Computed values

We ran DLPNO-CCSD(T)/CBS//B3LYP-D4 plus ωB97M-V/SMD solvation on the aqueous cleavage of the Si-O bond of Si(NH2)(OH)2-OSiH3 (a cluster model of silicon oxynitride) by HO2⁻ (keeping its O-O bond) (3 further explicit waters, etchant at 1 mol/L, associative path) (remark: this method missed its lab check) and found that its relative Gibbs energy of intermediate 3 (adduct, 25 °C, separated reactants = 0) is 1.4 kJ mol⁻¹, its fourth transition-state free energy with respect to infinitely separated reactants (silicon–oxygen bond cleavage, 25 °C) is 40.8 kJ mol⁻¹ and its Gibbs free energy of the product complex relative to the separated reactants at 25 °C is -23.7 kJ mol⁻¹.
When bond-breaking attack by aqueous F⁻ on the Si–O bond of the Al-silicate model cluster SiF$_3$–OAl(OH)$_2$(H$_2$O) (3 further explicit waters, etchant at 1 mol/L, associative path) is calculated with r2SCAN-D4/SMD//B3LYP-D4 (remark: this method missed its lab check; includes the metal's uptake of water; the metal may hold too few waters; forms with a further bridge, which can be much lower, were left out), the relative Gibbs energy of intermediate 3 (adduct, 25 °C, separated reactants = 0) is -37.3 kJ mol⁻¹, the Gibbs free energy of the fourth intermediate (adduct) relative to the separated reactants at 25 °C is -29.9 kJ mol⁻¹, the G$_{rel}$ of the 5th TS (Si-O bond scission, T = 25 °C, referenced to separated reactants) is -7.2 kJ mol⁻¹ and the Gibbs free energy of the product complex relative to the separated reactants at 25 °C is -25.6 kJ mol⁻¹.
We ran PBE0-D3(BJ)/SMD//B3LYP-D4 on the breaking of the In-O bond in a cluster model of In$_2$O$_3$, InCl$_2$(H$_2$O)-OIn(OH)$_2$(H$_2$O), on reaction with HF$_2$⁻ in the aqueous phase (3 further explicit waters, etchant at 1 mol/L, a path on which the metal first binds the new group) (remark: this method missed its lab check; includes the metal's uptake of water; the metal may hold too few waters; forms with a further bridge, which can be much lower, were left out) and found that its IM3 free energy (ΔG) measured from the separate reactants at 25 °C with a new group other than water attached to the metal before bond cleavage is -20.4 kJ mol⁻¹, its ΔG(separated reactants → TS4) at 25 °C (H transfer with In–O bond breaking) is -18.7 kJ mol⁻¹ and its Gibbs free energy of the product complex relative to the separated reactants at 25 °C is -22.0 kJ mol⁻¹.
When Si–N hydrolysis at SiF$_2$-NH in cyclic SiF$_2$NH(SiH$_2$NH)$_3$ (silicon nitride cluster model, aq, H$_3$PO$_4$-assisted) (3 further explicit waters, etchant at 1 mol/L, associative path) is calculated with ωB97M-V/SMD//B3LYP-D4 (remark: this method missed its lab check), the relative Gibbs energy of intermediate 3 (adduct, 25 °C, separated reactants = 0) is 11.1 kJ mol⁻¹, the G$_{rel}$ of the 4th TS (H transfer, 25 °C, zero at separated reactants) is 25.2 kJ mol⁻¹, the Gibbs free energy of the fourth intermediate (adduct) relative to the separated reactants at 25 °C is -16.6 kJ mol⁻¹, the free-energy difference at 25 °C (fifth intermediate, an adduct, minus separated reactants) is -42.4 kJ mol⁻¹, the free energy of the sixth intermediate, an adduct, with respect to the isolated reactants at 25 °C is 12.0 kJ mol⁻¹ and the Gibbs energy of the seventh transition state relative to the separated reactants, Si-O breaks, 25 °C is 37.9 kJ mol⁻¹.
We ran PBE0-D3(BJ)/SMD//B3LYP-D4 on the aqueous cleavage of the Mo-O bond of MoO2(OH)-OMoO2OH (a cluster model of MoO3) by H2O2 (keeping its O-O bond) (3 further explicit waters, etchant at 1 mol/L, a path on which the metal first binds the new group) (remark: this method missed its lab check; includes the metal's uptake of water; the metal may hold too few waters; forms with a further bridge, which can be much lower, were left out) and found that its IM3 free energy (ΔG) measured from the separate reactants at 25 °C with a new group other than water attached to the metal before bond cleavage is 9.7 kJ mol⁻¹, its fourth transition-state free energy with respect to infinitely separated reactants (molybdenum–oxygen bond cleavage, 25 °C) is 28.3 kJ mol⁻¹ and its Gibbs free energy of the product complex relative to the separated reactants at 25 °C is 10.0 kJ mol⁻¹.
When the aqueous cleavage of the Si-N bond of Si(NH2)2(OH)-NHSiH3 (a cluster model of silicon nitride) by H3PO4 (2 further explicit waters, etchant at 1 mol/L, associative path) is calculated with ωB97M-V/SMD//B3LYP-D4 (remark: this method missed its lab check), the relative Gibbs energy of intermediate 3 (adduct, 25 °C, separated reactants = 0) is -57.8 kJ mol⁻¹, the fourth transition-state free energy with respect to infinitely separated reactants (silicon–nitrogen bond cleavage, 25 °C) is -34.0 kJ mol⁻¹ and the Gibbs free energy of the product complex relative to the separated reactants at 25 °C is -48.8 kJ mol⁻¹.
We ran LC-ωPBE-D3(BJ)/SMD//B3LYP-D4 on Al–P bond oxidation in Al(OH)$_2$(H$_2$O)-PH$_2$ (AlP cluster model) by aqueous H$_2$O$_2$ (3 further explicit waters, etchant at 1 mol/L, multistep oxidation) (remark: this method missed its lab check; includes the metal's uptake of water; the metal may hold too few waters) and found that its IM3 free energy (ΔG) measured from the separate reactants at 25 °C with a new group other than water attached to the metal before bond cleavage is -42.5 kJ mol⁻¹, its Gibbs energy of the fourth transition state relative to the separated reactants (P-O forms, Al-P breaks, O-O breaks and H transfer, 25 °C) is 53.3 kJ/mol and its Gibbs free energy of the product complex relative to the separated reactants at 25 °C is -421.6 kJ mol⁻¹.
When HF$_2$⁻-mediated Si–N bond breaking in the Si(NHSiH$_3$)F$_2$-NHSiH$_3$ cluster model of silicon nitride in water (3 further explicit waters, etchant at 1 mol/L, associative path) is calculated with ωB97M-V/SMD//B3LYP-D4 (remark: this method missed its lab check), the relative Gibbs energy of intermediate 3 (adduct, 25 °C, separated reactants = 0) is -0.5 kJ mol⁻¹.
When the scission by HF(aq) with H$_3$PO$_4$(aq) of the Si–N bond in the Si(NH$_2$)(OH)$_2$-NHSiH$_3$ cluster model of SiN_x (3 further explicit waters, etchant at 1 mol/L, its parts already together, associative path) is calculated with ωB97M-V/SMD//B3LYP-D4 (remark: this method missed its lab check), the relative Gibbs energy of intermediate 3 (adduct, 25 °C, separated reactants = 0) is -69.1 kJ mol⁻¹, the relative Gibbs energy of TS4 (3 H transfers, 25 °C, separated reactants taken as zero) is -22.0 kJ mol⁻¹, the Gibbs free energy of the fourth intermediate (adduct) relative to the separated reactants at 25 °C is -23.7 kJ mol⁻¹, the G$_{rel}$ of the 5th TS (Si-O bond scission, T = 25 °C, referenced to separated reactants) is -13.4 kJ mol⁻¹, the free-energy difference at 25 °C (fifth intermediate, an adduct, minus separated reactants) is -58.8 kJ mol⁻¹ and the Gibbs free energy of the product complex relative to the separated reactants at 25 °C is -86.8 kJ mol⁻¹.
We ran ωB97M-V/SMD//B3LYP-D4 on the aqueous cleavage of the Si-Si bond of SiF2-Si on an edge of a ten-atom cage cut from silicon and capped with H, as on a (100) face (a cluster model of silicon) by water (helped by NH3) (3 further explicit waters, etchant at 1 mol/L, associative path) (remark: this method missed its lab check) and found that its relative free energy ΔG of the bond-cleaved intermediate Int3 bearing a new group on the centre at 25 °C (separated reactants taken as zero) is -4.3 kJ mol⁻¹, its G$_{rel}$ of the 4th TS (H transfer, 25 °C, zero at separated reactants) is 3.1 kJ mol⁻¹ and its Gibbs free energy of the product complex relative to the separated reactants at 25 °C is -93.7 kJ mol⁻¹.
We ran PBE0-D3(BJ)/SMD//B3LYP-D4 on oxalic acid cleavage of the Ta-O bond in TaO(OH)$_2$-OTaO(OH)$_2$, a cluster model of Ta$_2$O$_5$, in aqueous solution (3 further explicit waters, etchant at 1 mol/L, a path on which the metal first binds the new group) (remark: this method missed its lab check; includes the metal's uptake of water; the metal may hold too few waters; forms with a further bridge, which can be much lower, were left out) and found that its IM3 free energy (ΔG) measured from the separate reactants at 25 °C with a new group other than water attached to the metal before bond cleavage is -101.1 kJ mol⁻¹, its fourth transition-state free energy with respect to infinitely separated reactants (tantalum–oxygen bond cleavage, 25 °C) is -71.5 kJ mol⁻¹ and its Gibbs free energy of the product complex relative to the separated reactants at 25 °C is -93.4 kJ mol⁻¹.
When Si-O scission by H$_3$PO$_4$(aq) in SiF$_3$-OAl(OH)$_2$(H$_2$O) (Al silicate cluster) (3 further explicit waters, etchant at 1 mol/L, associative path) is calculated with PBE0-D3(BJ)/SMD//B3LYP-D4 (remark: this method missed its lab check; includes the metal's uptake of water; the metal may hold too few waters; forms with a further bridge, which can be much lower, were left out), the relative Gibbs energy of intermediate 3 (adduct, 25 °C, separated reactants = 0) is -12.5 kJ mol⁻¹, the G$_{rel}$ of the 4th TS (H transfer, 25 °C, zero at separated reactants) is -1.1 kJ mol⁻¹, the Gibbs free energy of the fourth intermediate (adduct) relative to the separated reactants at 25 °C is -11.7 kJ mol⁻¹, the ΔG(TS5) relative to the separated reactants, Si-O bond breaking with H transfer, 25 °C is 21.4 kJ mol⁻¹ and the Gibbs free energy of the product complex relative to the separated reactants at 25 °C is -7.7 kJ mol⁻¹.
We ran ωB97M-V/SMD//B3LYP-D4 on H$_3$O⁺-assisted cleavage of the Si–O bond by HF in water for the Si(OSiH$_3$)$_2$F-OSiH$_3$ cluster model of SiO$_2$ (3 further explicit waters, etchant at 1 mol/L, its parts already together, associative path) (remark: this method missed its lab check) and found that its relative Gibbs energy of intermediate 3 (adduct, 25 °C, separated reactants = 0) is 49.6 kJ mol⁻¹.
We ran ωB97M-V/SMD//B3LYP-D4 on the HF$_2$⁻-mediated breaking of the Si–H bond of SiH(NH$_2$)$_2$–H in water (cluster model for H-rich nitride or polysilazane) (3 further explicit waters, etchant at 1 mol/L, associative path) (remark: this method missed its lab check) and found that its relative free energy ΔG of the bond-cleaved intermediate Int3 bearing a new group on the centre at 25 °C (separated reactants taken as zero) is 13.9 kJ mol⁻¹, its G$_{rel}$ of the 4th TS (H transfer, 25 °C, zero at separated reactants) is 19.2 kJ mol⁻¹ and its Gibbs free energy of the product complex relative to the separated reactants at 25 °C is -107.5 kJ mol⁻¹.
When the aqueous cleavage of the Si-N bond of SiF3-NHSiH3 (a cluster model of silicon nitride) by H3PO4 (1 further explicit water, etchant at 1 mol/L, associative path) is calculated with r2SCAN-D4/SMD//B3LYP-D4 (remark: this method missed its lab check), the relative Gibbs energy of intermediate 3 (adduct, 25 °C, separated reactants = 0) is -29.3 kJ mol⁻¹, the ΔG(TS4) relative to reactants at infinite separation, Si-N breaks, 2 H transfers, 25 °C is 18.3 kJ mol⁻¹ and the Gibbs free energy of the product complex relative to the separated reactants at 25 °C is -54.6 kJ mol⁻¹.
When water attack facilitated by H$_2$SO$_4$(aq) on the SiN_x model cluster Si(NHSiH$_3$)$_2$(OH)-NHSiH$_3$ with rupture of the Si–N bond (3 further explicit waters, etchant at 1 mol/L, its parts already together, associative path) is calculated with PBE0-D3(BJ)/SMD//B3LYP-D4 (remark: this method missed its lab check), the relative Gibbs energy of intermediate 3 (adduct, 25 °C, separated reactants = 0) is -3.0 kJ mol⁻¹.
We ran PBE0-D3(BJ)/SMD//B3LYP-D4 on the H$_3$PO$_4$/H$_3$O⁺ pathway for Si–O cleavage of the SiO_xN_y model cluster Si(NH$_2$)$_2$(OH)-OSiH$_3$ in water (3 further explicit waters, etchant at 1 mol/L, its parts already together, associative path) (remark: this method missed its lab check) and found that its relative Gibbs energy of intermediate 3 (adduct, 25 °C, separated reactants = 0) is -25.5 kJ mol⁻¹, its Gibbs free energy of the fourth intermediate (adduct) relative to the separated reactants at 25 °C is -86.6 kJ mol⁻¹, its Gibbs energy of the fifth transition state relative to the separated reactants (Si-O forms, 25 °C) is -52.0 kJ/mol, its free-energy difference at 25 °C (fifth intermediate, an adduct, minus separated reactants) is -74.9 kJ mol⁻¹, its free energy of the sixth intermediate, an adduct, with respect to the isolated reactants at 25 °C is -74.4 kJ mol⁻¹ and its free energy of the seventh intermediate, an adduct, with respect to the isolated reactants at 25 °C is -57.7 kJ mol⁻¹.
We ran r2SCAN-D4/SMD//B3LYP-D4 on aqueous Si–N cleavage in a silicon nitride cluster model (ring SiF$_2$NH(SiH$_2$NH)$_3$, site SiF$_2$-NH, etchant HF) (3 further explicit waters, etchant at 1 mol/L, associative path) (remark: this method missed its lab check) and found that its relative Gibbs energy of intermediate 3 (adduct, 25 °C, separated reactants = 0) is 5.6 kJ mol⁻¹, its Gibbs free energy of the fourth intermediate (adduct) relative to the separated reactants at 25 °C is 5.7 kJ mol⁻¹, its relative Gibbs energy of TS4 (3 H transfers, 25 °C, separated reactants taken as zero) is 9.3 kJ mol⁻¹, its free-energy difference at 25 °C (fifth intermediate, an adduct, minus separated reactants) is -50.9 kJ mol⁻¹, its G$_{rel}$ of the 5th TS (Si-N bond scission, T = 25 °C, referenced to separated reactants) is -20.1 kJ mol⁻¹ and its Gibbs free energy of the product complex relative to the separated reactants at 25 °C is -53.4 kJ mol⁻¹.
When the aqueous cleavage of the Si-N bond of Si(NH2)2-NH in the ring Si(NH2)2NH(SiH2NH)3 (a cluster model of silicon nitride) by acid hydrolysis with H3O⁺ (3 further explicit waters, etchant at 1 mol/L, associative path) is calculated with PBE0-D3(BJ)/SMD//B3LYP-D4 (remark: this method missed its lab check), the relative Gibbs energy of intermediate 3 (adduct, 25 °C, separated reactants = 0) is -40.5 kJ mol⁻¹, the Gibbs free energy of the fourth intermediate (adduct) relative to the separated reactants at 25 °C is -39.8 kJ mol⁻¹, the fourth transition-state free energy with respect to infinitely separated reactants (silicon–nitrogen bond cleavage, 25 °C) is -29.0 kJ mol⁻¹ and the Gibbs free energy of the product complex relative to the separated reactants at 25 °C is -104.4 kJ mol⁻¹.
When the aqueous Ti(OH)$_2$F-OTi(OH)$_3$ + H$_2$O$_2$ reaction (Ti–O cleaved, etchant O–O bond preserved, TiO$_2$ cluster model) (3 further explicit waters, etchant at 1 mol/L, a path on which the metal first binds the new group) is calculated with ωB97M-V/SMD//B3LYP-D4 (remark: this method missed its lab check; includes the metal's uptake of water; the metal may hold too few waters; forms with a further bridge, which can be much lower, were left out), the IM3 free energy (ΔG) measured from the separate reactants at 25 °C with a new group other than water attached to the metal before bond cleavage is -42.3 kJ mol⁻¹, the fourth transition-state free energy with respect to infinitely separated reactants (titanium–oxygen bond cleavage, 25 °C) is -10.3 kJ mol⁻¹ and the Gibbs free energy of the product complex relative to the separated reactants at 25 °C is -20.3 kJ mol⁻¹.
We ran LC-ωPBE-D3(BJ)/SMD//B3LYP-D4 on H$_2$F$_3$⁻-mediated Si–N bond breaking in the Si(NH$_2$)F$_2$-NHSiH$_3$ cluster model of silicon nitride in water (3 further explicit waters, etchant at 1 mol/L, associative path) (remark: this method missed its lab check) and found that its relative Gibbs energy of intermediate 3 (adduct, 25 °C, separated reactants = 0) is -29.3 kJ mol⁻¹, its relative Gibbs energy of TS4 (3 H transfers, 25 °C, separated reactants taken as zero) is -19.8 kJ mol⁻¹, its Gibbs free energy of the fourth intermediate (adduct) relative to the separated reactants at 25 °C is -73.1 kJ mol⁻¹, its G$_{rel}$ of the 5th TS (Si-N bond scission, T = 25 °C, referenced to separated reactants) is -43.5 kJ mol⁻¹ and its Gibbs free energy of the product complex relative to the separated reactants at 25 °C is -92.9 kJ mol⁻¹.
When the aqueous cleavage of the Si-O bond of SiF3-OTi(OH)3 (a cluster model of a silicate of Ti) by water (helped by H3PO4) (3 further explicit waters, etchant at 1 mol/L, associative path) is calculated with r2SCAN-D4/SMD//B3LYP-D4 (remark: this method missed its lab check; includes the metal's uptake of water; the metal may hold too few waters; forms with a further bridge, which can be much lower, were left out), the relative Gibbs energy of intermediate 3 (adduct, 25 °C, separated reactants = 0) is -2.7 kJ mol⁻¹, the ΔG(separated reactants → TS4) at 25 °C (H transfer with Si–O bond breaking) is 33.5 kJ mol⁻¹ and the Gibbs free energy of the product complex relative to the separated reactants at 25 °C is 6.7 kJ mol⁻¹.